{"compound": "CHC(ads) → C2(ads) + H(ads) on Ni-terminated δ-Ni2Si(100) (axes b < a < c)", "method": "r2SCAN+rVV10//rev-vdW-DF2", "remark": "not checked against measurements", "energy of reaction with all species adsorbed separately [eV]": 0.30}
{"compound": "gas-phase dissociative electron attachment e⁻ + SiMe(NH2) → Si(NH2) + CH3⁻", "method": "r2SCAN-D4//ωB97X-D3(BJ)", "remark": "not checked against measurements", "Eth (thermochemical, 0 K) [eV]": 2.98}
{"compound": "one Ti atom on free-standing monolayer 1T-ZrS2 with two S vacancies, one in each face and as close as they can be", "method": "r2SCAN+rVV10", "remark": "not checked against measurements; the empty opening is metastable", "ΔE‡ for passage through the sheet, relative to the landing site [eV]": 1.66, "ΔE‡ for passage through the sheet from the most stable site [eV]": 1.70}
{"compound": "CH2N* dissociation to CH2* + N* on the CoAl(110) surface exposing both Al and Co", "method": "harmonic transition-state theory on rev-vdW-DF2", "remark": "this method missed its lab check on barriers", "log10 of the forward rate constant in s⁻¹ at 200 °C": -5.3, "log10 of the forward rate constant in s⁻¹ at 300 °C": -2.1, "log10 of the forward rate constant in s⁻¹ at 400 °C": 0.2, "log10 of the backward rate constant in site⁻¹ s⁻¹ at 300 °C and unit coverages": -1.2}
{"compound": "amorphous InGaZnO4 of low density (5.24 g/cm³)", "system": "96 O atoms, defect-free, quenched sample 1", "method": "r2SCAN meta-GGA", "remark": "not checked against measurements; a learned potential made the glass", "σ of the initial-state O 1s CLS over atoms [eV]": 0.33, "minimum minus mean O 1s binding energy in the initial-state approximation [eV]": -0.74, "max. initial-state O 1s BE shift (vs. the mean of these O atoms) [eV]": 0.74}
{"compound": "beta-Si3N4", "space_group": "P6_3/m", "system": "complex of H at an interstitial site and a C substitutional on Si, net spin 0 μB at charge -1 and 1 μB at charge -2", "method": "DD-r2SCAN", "remark": "it has rearranged away from the named sites; one charge is never the lowest (negative U); from an extrapolated curve; such values missed their lab check", "E_rel (q = -2, from the q = -1 geometry) [eV]": 2.63}
{"compound": "dissociation step *NH2NH → *NH2 + *NH on the (111) facet of Rh", "method": "optB88-vdW//rev-vdW-DF2", "remark": "the same calculation in rev-vdW-DF2 missed its lab check", "Ea from the adsorbed reactant [eV]": 0.67}
{"compound": "gas-phase reaction TiCp2Me2 + H2 → TiCp2HMe + CH4", "method": "ωB97M-V", "remark": "not checked against measurements", "one-step barrier height in enthalpy at 298 K with respect to the free reactants [kJ/mol]": 100.0, "Δ‡G (one step, 298 K, 1 bar, from separated reactants) [kJ/mol]": 139, "Δ‡G (one step, 500 K, 1 bar, from separated reactants) [kJ/mol]": 166, "Δ‡G (one step, 700 K, 1 bar, from separated reactants) [kJ/mol]": 195, "entropy of activation at 298 K and 1 bar (elementary step, from separated reactants) [J/(mol K)]": -130}
{"compound": "monoclinic ZrO2", "space_group": "P2_1/c", "system": "complex of H at an interstitial site and F at an interstitial site, charge -1, spin 1/2, about C1 symmetry, nucleus: Zr with 7 O at 2.06 to 2.23 Å, 3.42 Å from the atom with the most spin", "method": "r2SCAN on HSE06 geometries", "remark": "this charge is never the stable one", "Voronoi atomic spin population ρ [electrons]": 0.036}
{"compound": "gaseous Ir(C2H4)", "system": "name: (ethylene)iridium", "method": "binary-encounter-Bethe (BEB) theory on Hartree-Fock orbitals with an ωB97M-V threshold", "remark": "not checked against measurements; Hartree-Fock's electronic state may differ from DFT's", "total electron-impact ionization cross section at 8 eV [Å²]": 0.0785, "total electron-impact ionization cross section at 10 eV [Å²]": 0.466, "total electron-impact ionization cross section at 12 eV [Å²]": 1.34, "total electron-impact ionization cross section at 15 eV [Å²]": 3.01, "total electron-impact ionization cross section at 20 eV [Å²]": 5.60, "total electron-impact ionization cross section at 30 eV [Å²]": 9.02}
{"compound": "methylated amorphous SiO2 (a model of SiOCH), with 2.8 Si-CH3 and 1.4 OH per nm²", "system": "reaction PhSH → SPh* + H* (by S-H scission, opening one of the surface's Si-O bonds; PhSH = benzenethiol), 1.45 nm² cell", "method": "HSE06-D3(BJ)//r2SCAN+rVV10", "remark": "not checked against measurements; one patch of a glass that a learned potential made; the slab may have a lower form", "ΔEr for forming the adsorbed products from the non-interacting reactants [eV]": -1.41}
{"compound": "[ZnCl2(OH)(H2O)]⁻(aq)", "system": "tetrahedral, singlet", "method": "B3LYP-D4/C-PCM with no outer waters", "O–H bond length for the most positively charged H [Å]": 0.972, "zero-point energy [kJ/mol]": 99.3, "CN(Zn)": 4}
{"compound": "a Si dangling bond (backed by three Si) near the interface of Al2O3/SiO2 on Si(001)", "system": "0.5 Å into the Si from interface 1, the upper (001) face of Si against SiO2, Fermi level at the VBM of Si, against H2 molecules", "method": "HSE06 hybrid DFT", "remark": "one site in one model; not checked against measurements", "ΔEf (q = +1) from the H-terminated site [eV]": 1.35, "ΔEf (q = 0) from the H-terminated site [eV]": 1.19, "ΔEf (q = -1) from the H-terminated site [eV]": 1.98}
{"compound": "zinc-blende-type GaN alloyed with Ge, with cation-site fractions of 6.25% Ge and 2.08% compensating vacancies", "system": "stress-free, one quasi-random Ga44Ge3N48 cell", "method": "DFT-LDA", "remark": "the same calculation in HSE06 missed its lab check", "calculated E_gap (counting any defect levels) [eV]": 0.92}
{"compound": "(2×1) Si(100) with F on every dimer atom, one each", "system": "etch step (*Si)SiF3 + *Ge-F → *Si + *Ge + SiF4(g) (SiF4 leaving, with a neighbour's F; once the site has reacted with 2 F2; Ge in place of one of the site's Si neighbours), 1.18 nm² cell", "method": "transition-state theory on RPBE//r2SCAN+rVV10", "remark": "r2SCAN+rVV10 missed its lab check on barriers", "lg(k/s⁻¹) for passage over the barrier at 25 °C": 4.8, "lg(k/s⁻¹) for passage over the barrier at 250 °C": 8.4, "lg(k/s⁻¹) for passage over the barrier at 600 °C": 10.3}
{"compound": "wurtzite-type ZnO containing Hf at 4.17% of cation sites and charge-balancing cation vacancies at 4.17% of cation sites", "system": "stress-free, one quasi-random Zn44Hf2O48 cell", "method": "HSE06 hybrid DFT", "remark": "not checked against measurements", "longitudinal acoustic velocity along c (open circuit) [km/s]": 5.13}
{"compound": "a-In–Ga–Zn–O with cation ratio In:Ga:Zn = 3:1:1", "system": "In atom (bonded to 5 O at 2.12 to 2.26 Å), defect-free, quenched sample 3", "method": "r2SCAN meta-GGA", "remark": "such values missed their lab check, which had only other elements; a learned potential made the glass", "quadrupole coupling constant C_Q of ¹¹⁵In [MHz]": 163, "electric field gradient asymmetry parameter": 0.74}
{"compound": "the reaction NbCp(CO)4* → Nb(CO)4* + (Cp)* on Si-terminated NbSi2(10-12)", "method": "optB88-vdW//rev-vdW-DF2", "remark": "this method puts whole depositions too far uphill; the surface itself rearranges", "energy of reaction with all species adsorbed separately [eV]": -0.58}
{"compound": "gas-phase dissociation PH2(NMe2)⁺ → PH2⁺ + NMe2", "method": "ωB97M-V//ωB97X-D3(BJ)", "remark": "not checked against measurements", "energy of dissociation at 0 K [eV]": 4.67}
{"compound": "amorphous HfO2 with 6.7×10¹⁴ OH/cm²", "system": "ethanethiol adsorbed, 1.19 nm² cell, gas at 10 Pa", "method": "transition-state theory on ωB97M-V//r2SCAN+rVV10", "remark": "not checked against measurements; one patch of a glass that a learned potential made", "log10 θeq of the intact molecule at 250 °C, neglecting reactions": -3.8}
{"compound": "amorphous In-Ga-Zn oxide (In:Ga:Zn = 1:2:1)", "system": "O atom (bonded to 1 Ga and 3 Zn; 3.46 Å from the defect) at an O vacancy (charge 0; the missing O was bonded to 1 In, 2 Ga and 1 Zn; nearest metals In at 1.4 Å, Ga at 1.8 Å, Zn at 2.5 Å, Ga at 2.5 Å and Ga at 3.5 Å)", "method": "HSE06 on r2SCAN geometries", "remark": "such values missed their lab check; a learned potential made the glass", "¹⁷O quadrupole coupling constant (C_Q) [MHz]": -2.19}
{"compound": "sapphire (Al2O3)", "system": "complex of H at an interstitial site and a Mg substitutional on Al, charge +2, C1 symmetry, local vibrational mode: the highest of 3, mainly a stretch of O-H", "method": "r2SCAN meta-GGA", "remark": "rough, as the stretch pulls hard on its neighbours", "harmonic wavenumber [1/cm]": 3133, "harmonic wavenumber with deuterium substituted for the hydrogen atom of the defect [1/cm]": 2285, "¹⁸O-labelled mode wavenumber in the harmonic approximation (label replacing one ¹⁶O at 1.00 Å from the H of the defect) [1/cm]": 3122}
{"compound": "cubic Ir", "space_group": "Fm-3m", "system": "Ti substituting for Ir at an intrinsic stacking fault (ISF) on (111)", "method": "PBEsol on r2SCAN geometries", "remark": "not checked against measurements", "segregation energy at the site closest to the fault plane (negative = bound) [eV]": -0.325}
{"compound": "a Si dangling bond (backed by three C) near the interface of SiO2 on the polar faces of 4H-SiC", "system": "0.8 Å into the 4H-SiC from interface 1, the Si face, (0001), of 4H-SiC against SiO2, total charge 0, reaction: Si-H → bare Si + H in a nearby bond", "method": "HISS", "remark": "one path at one site in one model; the bonds that change differ from those named; an end point may not be fully relaxed; the path dips below its end; the reactants have a lower arrangement; the same calculation in HSE06 missed its lab check", "reaction energy, ΔE [eV]": 2.24}
{"compound": "rutile MgF2", "space_group": "P4_2/mnm", "system": "Si at an interstitial site", "method": "DD-RSH-CAM", "remark": "a lower state may be missing; a charge may not be stable; the host's gap may be too wide; this method missed its lab check", "trap level Et − Ev (2+/+) [eV]": 10.15, "trap depth Ec − Et (2+/+) [eV]": 4.06, "trap level Et − Ev (+/0) [eV]": 10.34, "donor ionization energy (+/0) [eV]": 3.87}
{"compound": "a-Al2O3/a-InGaZn4O7 interface with a nearby oxygen vacancy", "system": "2.6 Å into the amorphous InGaZn4O7 from interface 2, at a site bonded to 3 In", "method": "TASK", "remark": "one site in one model; shallow levels aren't counted; a lower structure may be missing", "stable charge state at the a-InGaZn4O7 VBM [e]": 2, "stable charge state with the Fermi level at the conduction band minimum of a-InGaZn4O7 [e]": 0.00}
{"compound": "fluorinated (-111)-oriented slab of monoclinic ZrO2 with 18.0 × 10¹⁴ fluorine atoms per cm²", "system": "reaction Zr* + 4 F* + 4 Zn(C2H5)2(g) → Zr vacancy + Zr(C2H5)4(g) + 4 ZnF(C2H5)(g) at a top Zr atom (originally bonded to already come out onto the surface, 6.4 Å from its site, and has 6 F), in a rebuilt form of the surface, 1.33 nm² cell", "method": "HSE06-D3(BJ)//r2SCAN+rVV10", "remark": "r2SCAN+rVV10 missed its lab check on which materials etch; the surface has many rebuilt forms, and lower ones may exist; the surface is metastable, as it has a lower form", "total reaction energy per atom removed [eV]": 7.43}
{"compound": "tetragonal (P42/nmc) ZrO2 with La on 12.5% of the cation sites, Ti on 6.25% of the cation sites and compensating vacancies on 3.12% of the O sites", "system": "stress-free, one quasi-random Zr26La4Ti2O62 cell", "method": "HSE06 hybrid DFT", "remark": "not checked against measurements; the tetragonal cell is distorted, and is tetragonal only on average", "calculated E_gap (counting any defect levels) [eV]": 5.06}
{"compound": "2H-WSe2", "space_group": "P63/mmc", "system": "N on Se's site next to a vacancy of Se, 2H polytype, at the measured lattice, charge +1, atom: Se with 3 W at 2.50 to 2.55 Å, 3.2 Å from the defect", "method": "r2SCAN meta-GGA", "net Bader charge on Se in the ground state [e]": -0.52, "change in Se Bader charge relative to the perfect crystal [e]": 0.03}
{"compound": "gaseous TiCl3(NHMe)", "system": "name: trichloro(methylamido)titanium", "method": "ωB97X-D3(BJ)", "net Hirshfeld charge on the Ti atom [e]": 0.46, "least positive chlorine partial atomic charge (Hirshfeld) [e]": -0.17, "most positive Cl net atomic charge by Hirshfeld partitioning [e]": -0.14, "Hirshfeld charge on the methylamido ligand [e]": 0.02}
{"compound": "gas-phase reaction GaH2(NEt2) → GaH + HNEt2", "method": "ωB97M-V//PBE0-D3(BJ)", "remark": "not checked against measurements", "ΔH^‡(298 K), single step [kJ/mol]": 247.8, "single-step Gibbs free energy barrier at 298 K and 1 bar [kJ/mol]": 247, "single-step Gibbs free energy barrier at 500 K and 1 bar [kJ/mol]": 246, "single-step Gibbs free energy barrier at 700 K and 1 bar [kJ/mol]": 246}
{"compound": "F/Al(111) with 10.9 F atoms nm⁻² adsorbed on the originally clean surface", "system": "reaction HF(g) → F(surface) + 1/2 H2(g), 0.83 nm² cell", "method": "r2SCAN+rVV10", "remark": "this method missed its lab check; a rebuilt layer, which a real surface needn't reach", "mean ΔE_rxn from zero up to this coverage [eV]": -1.84}